DFT results

Q: What does r²SCAN give for ScMnB4 (scandium manganese boride) in P6/mmm?
A: The net moment is 0.43 μB per atom.

Task: estimate the r²SCAN result for the Ti-Nb-In compound Ti6NbIn5 in Cmmm.
Answer: volume 18.9 Å³ per atom

Task: estimate the r²SCAN+rVV10 result for Hg2SiO4 in Fddd.
Answer: electron density of states mass 0.47 m_e, effective density of conduction states at 300 K 8.1e+18 per cm³, distance to the next conduction band 2.56 eV, hole mass 2.0 m_e, hole density of states mass 2.3 m_e and effective density of valence states at 300 K 9e+19 per cm³

Measurements on CaZrO3 (GdFeO3-type perovskite, Pnma) find a bulk modulus of 154 GPa (isothermal, from high-pressure compression).
Q: What does r²SCAN give for calcium zirconium trioxide in R-3?
A: The bulk modulus is 138 GPa.